Calculated properties

Within DD-PBE0 on HSE06 geometries, a pair made of a Mo substitutional on In and an Al substitutional on In in bixbyite indium oxide (charge +1, spin 1, on the In site with 6 O at a mean 2.18 Å and the In site with 6 O at a mean 2.19 Å, about C1 symmetry, nucleus: In with 6 O at 2.13 to 2.26 Å, 3.39 Å from the atom with the most spin) is found to have a quadrupolar coupling constant CQ of ¹¹⁵In of 134 MHz and a Voronoi spin population of the atom of 0.009 electrons.